Computed values

With HSE06, we obtain for atomic platinum adsorbed on a freestanding monolayer of gray arsenic (remark: the same atoms are lower as another defect; depends on the cell's size; a hybrid suits the metal reservoir poorly; not checked against measurements) a neutral-state formation energy with face-centred cubic platinum as the reference phase of 1.53 eV.

With r2SCAN+rVV10, we obtain for Bi_1/α-Al2O3(0001) (adatom on the bare support) (before reaction with the surface) (remark: this method missed its lab check) a −E_ads, relative to the free atom (positive for stable adsorption) of 0.89 eV.

Calculations on diffusion of the Co self-interstitial along the Σ9 (221)[1-10] symmetric tilt grain boundary in fluorite CoSi2 with PBEsol (remark: not checked against measurements) yield a defect segregation energy with respect to bulk CoSi2 (negative = bound) of -0.05 eV.

Calculations on the reaction AlH(CH3)2* → AlH(CH3)* + CH3* on Al-terminated RuAl(100) precovered with 22.3 Ru per nm² (1.07 nm² cell) with optB88-vdW//rev-vdW-DF2 (remark: the same calculation in rev-vdW-DF2 missed its lab check on clean surfaces' barriers; the barrier may be far too high, as the path may not begin at the reactant's lowest pose; the program warned about an electronic state; the layer is metastable; further bonds break past the saddle) yield a transition-state level on the energy profile, with the gas-phase reactant as zero of -3.69 eV and a transition-state destabilization relative to the clean surface, both energies referenced to the gas (positive = less stable) of -2.37 eV.